Simulation summary

We ran DFT-r2SCAN on AgAuO2 (silver gold oxide) in Cmcm (remark: doubtful: it includes the strain energy of another functional's geometry) and found that its ΔE_f is -0.1 eV/atom.

We ran DFT-r2SCAN on Au4MnTe4 (gold manganese telluride) in I-42m and found that its density of electronic states g(E) within roughly 0.2 eV on either side of the Fermi level is 0.424 states/eV per atom, its degree of spin polarisation around E_F is 22.12 % and its maximum atom-resolved spin moment is 4.365 μB.

We ran vdW-DF-cx on Lu2AlNbO7 (lutetium aluminum niobium oxide) in Cm (+0.8% (001) biaxial strain) (remark: doubtful) and found that its electron effective mass is 2.56 m_0.

When Ag2GeS3 in P1 is calculated with SOGGA, the density of electronic states g(E) within roughly 0.4 eV on either side of the Fermi level is 0.394 states/eV per atom.

When intermetallic Ni2AgIn2 in P3m1 is calculated with DFT-PBEsol, the density of electronic states g(E) within roughly 0.2 eV on either side of the Fermi level is 0.568 states/eV per atom.

When Hf4Se5S3 in Pm (Pm order with 46% unlike pairs) is calculated with r²SCAN+D3(BJ), the ΔE relative to the Pm ordered structure (54% unlike pairs) is -0.950 meV per atom.

When TiNbV2N4 (titanium niobium vanadium nitride) in P4/mmm (-1% (110) biaxial strain) is calculated with DFT-PBEsol, the mean atomic volume is 9 Å³ per atom.

When Al2PAs in P-3m1 is calculated with TPSS, the density of electronic states g(E) within roughly 0.4 eV on either side of the Fermi level is 0.181 states/eV per atom.